DFT results

willemite-II Si3N4 (space group I-43d) was studied in PBEsol, where its unit cell dimension a equals 6.455 Å, its theoretical density equals 3.465 g/cm3, its average nearest-neighbour interatomic distance equals 1.747 Å and its average distance from Si to its 4 nearest neighbors equals 1.747 Å. Measurements on Si3N4 (β, P63/m) find a density of 3200 kg/m³.
C substituting for N (site 2 of 8) in SnGe2Si3N8 (space group Pm) (12.5% C) was studied in PBEsol, where its unit cell dimension a equals 8.058 Å, its cell length b equals 3.019 Å, its lattice constant c equals 8.102 Å, its doped-site bond distance d$_{avg}$, averaged over the 3 nearest neighbours equals 1.849 Å and its volume change per atom equals 3.001 %.
Ti3Ta2Si3 (space group Ama2) was studied in PBEsol, where its unit cell dimension a equals 5.134 Å, its cell length b equals 7.450 Å and its lattice constant c equals 12.88 Å.
Substitutional sulfur on the boron site (S$_{\mathrm{B}}$) in AlB2-type MoB$_2$ (1-in-16 replacement) was studied in r2SCAN, where its unit cell dimension a equals 3.049 Å and its volume change per atom equals 15.11 %.
Within r²SCAN+D3(BJ), alpha-TiCl$_3$ (remark: doubtful: the run may have ended in a false, metastable or unconverged electronic or spin state) is found to have a unit cell dimension a of 5.968 Å, a lattice constant c of 17.45 Å, a theoretical density of 2.855 g/cm3, an average nearest-neighbour interatomic distance of 2.410 Å and an avg. interlayer spacing of 5.816 Å. In the lab, it shows a = 6.122, c = 17.52 Å (α) and a density of 2.66 g/cm³ (α, 293 K, pycnometry).
MnCl2 (space group Ccce) was studied in PBE+D3(BJ), where its unit cell dimension a equals 5.327 Å, its cell length b equals 5.335 Å and its lattice constant c equals 10.53 Å.
Within LDA, substitutional oxygen on the nitrogen site (O$_{\mathrm{N}}$) (site 2 of 4) in GeSi$_2$N$_4$ (space group P2$_1$/m, No. 11) (1-in-16 replacement) is found to have a unit cell dimension a of 7.700 Å, a cell length b of 2.970 Å, a lattice constant c of 7.764 Å, a doped-site bond distance d$_{avg}$, averaged over the 3 nearest neighbours of 1.808 Å and a volume change per atom of 1.265 %.
Ga substituting for Si in MoSi (space group P213) (12.5% Ga) was studied in r2SCAN, where its unit cell dimension a equals 4.879 Å, its doped-site bond distance d$_{avg}$, averaged over the 13 nearest neighbours equals 2.814 Å and its volume change per atom equals 1.160 %.
Within LDA, LiCd (space group Fd-3m) is found to have a unit cell dimension a of 6.476 Å. When it is measured, a = 6.7 Å (289 K, X-ray diffraction).
Within PBE, InGa$_2$AlO$_6$ (space group Cm, No. 8) is found to have a unit cell dimension a of 12.56 Å, a cell length b of 3.114 Å and a lattice constant c of 6.033 Å.
cubic perovskite BaSnO$_3$ was studied in PBEsol, where its unit cell dimension a equals 4.135 Å, its theoretical density equals 7.141 g/cm3, its average nearest-neighbour interatomic distance equals 2.239 Å and its average distance from Ba to its 12 nearest neighbors equals 2.924 Å. Experiment gives it a = 4.116 Å (cubic) and a density of 7.24 g/cm³ (cubic, 298 K).
Within PBE, Si substituting for In in InGaNAs (space group P3m1) (1 in 9) is found to have a unit cell dimension a of 3.736 Å, a lattice constant c of 6.476 Å, an average nearest-neighbor distance at the doped site of 1.778 Å and a volume change per atom of -0.804 %.
LiAsSe2 (space group C2/m) was studied in PBEsol, where its unit cell dimension a equals 7.631 Å, its cell length b equals 7.677 Å and its lattice constant c equals 5.594 Å.
Substitutional gallium on the silicon site (Ga$_{\mathrm{Si}}$) (site 2 of 2) in ScSi$_2$NbO$_8$ (space group I$\bar{4}$m2, No. 119) (1-in-6 replacement) was studied in PBE, where its unit cell dimension a equals 6.551 Å, its lattice constant c equals 6.083 Å, its doped-site bond distance d$_{avg}$, averaged over the 4 nearest neighbours equals 1.815 Å and its volume change per atom equals 2.150 %.
Within PBEsol, WMoSi2C4 (space group P3m1) is found to have a unit cell dimension a of 3.087 Å and a lattice constant c of 11.02 Å.
Within LDA, Al$_2$SbBi (space group P$\bar{4}$m2, No. 115) is found to have a unit cell dimension a of 4.381 Å and a lattice constant c of 6.177 Å.